First-principles data

| crystal | symmetry | method | result |
|---|---|---|---|
| PbSnCa4Te6 | #12 | DFT-HSE06 | mean distance from Sn to its 6 nearest neighbours 3.196 Å; mean distance from Pb to its 6 nearest neighbours 3.244 Å |
| HfSn3O8 | P2 | DFT-r2SCAN | mean distance from Sn to its 6 nearest neighbours 2.072 Å; mean distance from Hf to its 6 nearest neighbours 2.091 Å |
| Sn3Se4Te2 | C2/m | rVV10 | mean distance from Sn to its 6 nearest neighbours 2.944 Å |
| ordered Sn0.75Ge0.25Se2 | #10 | rVV10 | mean distance from Sn to its 6 nearest neighbours 2.775 Å |